Simulation summary

An O atom (bonded to 1 Ga and 2 Zn; 3.97 Å from the defect) at interstitial H (charge +1; as a hydroxyl; nearest metals Zn at 2.4 Å, Zn at 2.6 Å, Ga at 2.6 Å, In at 2.8 Å and Ga at 2.8 Å) in amorphous In-Ga-Zn oxide (In:Ga:Zn = 1:1:2) was studied in r2SCAN meta-GGA (remark: such values missed their lab check; a learned potential made the glass), where its NQCC C_Q for ¹⁷O equals 4.34 MHz and its asymmetry ηQ of the quadrupole coupling tensor equals 0.21.

Within r2SCAN+rVV10, the reaction In-O + NH3 → In-NH2 + H-O of one molecule with one In-O bond in amorphous In2O3 (at one 2.15 Å bond picked for a low product, with the attacked In bonded to 6 O, and the leaving O to 4 In at angles of 95°, 103° and 124° to the bond, with the molecule beside it, before it reacts) (remark: a learned potential made the glass) is found to have a QTAIM charge of the attacked In center of 1.94 e, a QTAIM charge of the leaving O atom of -1.25 e, a Bader charge on the N atom of the molecule of -1.41 e and a partial charge (Bader) on the transferred H of 0.46 e.